Simulation summary

We ran r2SCAN+rVV10 on a cubic FeRh(100)/cubic NaBr(100) stack and found that its shortest interatomic distance across the interface is 2.88 Å and its potential step due to the interface dipole is 1.53 eV.
When tungsten in copper is calculated with r2SCAN meta-GGA, the γ<sub>SFE</sub> (pure host metal) is 51.1 mJ/m² and the volume misfit of the solute atom is 5.81 Å^3.
When a hexagonal Ru<sub>7</sub>B<sub>3</sub>(10-10)/orthorhombic PbCl<sub>2</sub>(001) stack is calculated with r2SCAN+rVV10 (remark: this method failed a lab check: work of separation), the ideal work of separation (W<sub>sep</sub>) is 1.18 J/m^2.
When the TiO<sub>2</sub>(100) [P4<sub>2</sub>/mnm]/trirutile MgTa<sub>2</sub>O<sub>6</sub>(100) heterojunction is calculated with r2SCAN+rVV10 with HSE06 band edges, the valence band offset of TiO<sub>2</sub> with respect to MgTa<sub>2</sub>O<sub>6</sub> is 0.283 eV and the conduction band offset of TiO<sub>2</sub> with respect to MgTa<sub>2</sub>O<sub>6</sub> is -0.786 eV.
We ran HSE06 with spin–orbit coupling on the InP0.625As0.375–CdSe0.3125S0.6875 heterointerface on CdSe0.3125S0.6875(110) (remark: this method failed a lab check: barrier for electrons) and found that its conduction band offset of CdSe0.3125S0.6875 with respect to InP0.625As0.375 is -0.0307 eV.
When the Ge(111)/Y<sub>3</sub>Si<sub>5</sub> interface is calculated with r2SCAN meta-GGA, the γ<sub>int</sub> is -0.384 J/m^2.
We ran r2SCAN meta-GGA on Ta<sub>2</sub>SiC (P6<sub>3</sub>/mmc) and found that its density ρ is 12.17 g/cm³, its ΔE vs. competing phases is 68 meV/atom, its crystal binding energy relative to isolated atoms is 7.62 eV atom⁻¹ and its electronic density of states at the Fermi level N(E<sub>F</sub>) is 0.28 per eV per atom.
We ran r2SCAN meta-GGA on the Si(100)/Ba interface and found that its γ<sub>int</sub> is -0.458 J/m^2.
We ran r2SCAN+rVV10 on a rock-salt KH(100)/tetragonal Sr<sub>2</sub>TiO<sub>4</sub>(001) stack and found that its ideal work of separation (W<sub>sep</sub>) is 0.884 J/m^2, its shortest interatomic distance across the interface is 2.59 Å and its potential step due to the interface dipole is -0.573 eV.
We ran r2SCAN+rVV10 on the RuO<sub>2</sub>(110)/monolayer antimonene contact (remark: the sheet didn't stay whole) and found that its rigid work of separation is 1.82 J/m^2, its sheet-to-surface distance is 1.58 Å, its work function Φ of the contact is 5.48 eV and its sheet-induced vacuum level shift is -0.929 eV.
When the Ga<sub>0.0625</sub>In<sub>0.9375</sub>As–AlSb<sub>0.75</sub>As<sub>0.25</sub> heterointerface on InAs(001) is calculated with HSE06 with spin–orbit coupling, the conduction band offset of AlSb0.75As0.25 with respect to Ga0.0625In0.9375As is 1.23 eV, the valence band offset of Ga0.0625In0.9375As with respect to AlSb0.75As0.25 is -0.0918 eV, the calculated band gap of Ga0.0625In0.9375As is 0.277 eV and the calculated band gap of AlSb0.75As0.25 is 1.41 eV.
We ran r2SCAN+rVV10 with HSE06 band edges on the monoclinic MgWO<sub>4</sub>(110)/tetragonal CuBSe<sub>2</sub>(110) heterojunction and found that its valence band offset of MgWO<sub>4</sub> with respect to CuBSe<sub>2</sub> is -3.53 eV and its conduction band offset of MgWO<sub>4</sub> with respect to CuBSe<sub>2</sub> is -1.06 eV.
We ran r2SCAN+rVV10 on the interface between Au(111) and Mo<sub>2</sub>C(111) and found that its separation work is 2.84 J/m^2, its interfacial work of adhesion (bounded above by 2γ of the metal) is 2.45 J/m^2, its contact angle θ is 0 degrees and its separation between the metal and substrate slabs is 1.67 Å.
We ran r2SCAN+rVV10 with HSE06 band edges on the orthorhombic MgSiN<sub>2</sub>(010)/hexagonal GaN(11-20) heterojunction, fit 2 and found that its valence band offset of MgSiN<sub>2</sub> with respect to GaN is -0.885 eV and its conduction band offset of MgSiN<sub>2</sub> with respect to GaN is 1.50 eV.
When Pnma YF3(010) on Fd-3m C(110) is calculated with r2SCAN+rVV10, the shortest interatomic distance across the interface is 2.68 Å.
We ran r2SCAN+rVV10 on the interface between Ni(001) and ThO<sub>2</sub>(111) (remark: this method failed a lab check: a work of adhesion's change between two substrates) and found that its separation work is 1.57 J/m^2, its interfacial work of adhesion (bounded above by 2γ of the metal) is 1.57 J/m^2 and its contact angle θ is 117 degrees. In the lab, Ni on ThO2 shows a work of adhesion of 1.1 J/m² (1473 K, solid metal, equilibrium particle profile).